1. MgHg3Te4 (P-43m): the study of doping limits (r2SCAN+rVV10, against HSE06's band edges) EC − EF at the n-type doping limit -0.23 eV, Fermi-level limit for hole doping, measured upward from the top of the valence band -0.01 eV, lower of the n-type and p-type doping limits -0.23 eV
2. Ga2SeS2 (I41md): the study of doping limits (r2SCAN+rVV10, against HSE06's band edges) EC − EF at the n-type doping limit 0.66 eV
3. AgAlP2S6 (C2): the study of doping limits (r2SCAN+rVV10, against HSE06's band edges) EC − EF at the n-type doping limit 1.55 eV, Fermi-level limit for hole doping, measured upward from the top of the valence band 0.12 eV
4. NaLi2Sb (Fm-3m): the study of doping limits (r2SCAN+rVV10, against HSE06's band edges) EC − EF at the n-type doping limit 0.18 eV, Fermi-level limit for hole doping, measured upward from the top of the valence band -0.91 eV